First-principles data

Q: What does HSE06 hybrid DFT give for a H_i-H_i pair in zircon (ZrSiO4) (charge -1, spin 1/2, about C1 symmetry, nucleus: Zr with 8 O at 2.19 to 2.33 Å and 1 H at 2.31 Å, with the most spin) (remark: not checked against measurements; this charge is never the stable one)?
A: The CQ(⁹¹Zr) is -48.2 MHz and the electric field gradient asymmetry parameter is 0.20.

Q: What does DD-PBE0 on HSE06 geometries give for Ga on Hf's site next to Ta on Hf's site in HfZrO4 (space group Pc) (polar orthorhombic phase, Hf and Zr in alternate (001) planes, charge +1, spin 1/2, about C1 symmetry, nucleus: Zr with 7 O at 2.01 to 2.35 Å, 2.35 Å from the atom with the most spin) (remark: a lower, rearranged state exists)?
A: The CQ(⁹¹Zr) is -46.1 MHz and the spin density integrated over the atom's Voronoi cell is -0.008 electrons.

Task: estimate the r²SCAN on HSE06 geometries result for an Y_Zr-Ti_Zr pair in monoclinic ZrO2 (charge 0, spin 1/2, about C1 symmetry, nucleus: Zr with 7 O at 2.01 to 2.35 Å, 2.19 Å from the atom with the most spin) (remark: a lower, rearranged state exists).
Answer: CQ(⁹¹Zr) -36.7 MHz and spin density integrated over the atom's Voronoi cell -0.014 electrons